* amorphous In-Zn mixed oxide with a molar In-to-Zn ratio of 5:1, O atom (bonded to 4 In; 3.22 Å from the defect) at an O vacancy holding one H (charge -1; as H on metal; the missing O was bonded to 3 In; nearest metals In at 1.7 Å, In at 1.9 Å, In at 2.3 Å, Zn at 3.0 Å and In at 3.8 Å): r2SCAN (remark: such values missed their lab check; a learned potential made the glass; it may ionize in a larger cell; metals trap two of the electrons, and in HSE06 such forms are almost never as stable as charge +1) NQCC C_Q for ¹⁷O 1.50 MHz, quadrupole asymmetry parameter η 0.59
* amorphous In-Ga-Zn-O (In:Ga:Zn = 3:1:1), O atom (bonded to 2 In and 1 Ga at 1.85 to 2.13 Å), sample 5, generated by quenching, no defect introduced: LAK on r2SCAN geometries (remark: such values missed their lab check; a learned potential made the glass; the sign means little, as η is near 1) NQCC C_Q for ¹⁷O -3.36 MHz